DFT results

tetragonal Al3As2Sb (space group No. 119) / AM05 / heat of formation: -0.3 eV atom⁻¹